Computed values

| Formula | Case | Method | Remark | Result |
|---|---|---|---|---|
| a free-standing (011) film of 8 cation layers cut from polar orthorhombic (Pca21) ZrO2 | polar axis c, with 2 H2O taken up on each face and 1 × (H⁺ taken off on the positive face and H⁺ added on the negative face) per 38 Å² cell | PBEsol on r²SCAN+rVV10 geometries | not checked against measurements; rough, as the bare film leaves this phase | H2O uptake energy per cell with respect to the clean slab (negative values favor uptake) -4.618 eV |
| T-phase (P42/nmc) HfO2 (110) film with 6 layers of metal ions and vacuum on both sides | indexed with a = 3.6 Å, b = 3.6 Å, c = 5.2 Å, coverage of 1 H2O per 26 Å² on each surface | LDA on r²SCAN+rVV10 geometries | the same calculation in r2SCAN+rVV10 missed its lab check; it may have no barrier to the lower form; the bare film was held to its symmetry; only metastable | ΔE_ads per H2O vs. the bare slab (exothermic if negative) -2.506 eV |